[PET-OMat-S (machine-learned potential)] LaRhGe (space group I41md) (remark: without LO-TO splitting): top optical phonon = 238 cm⁻¹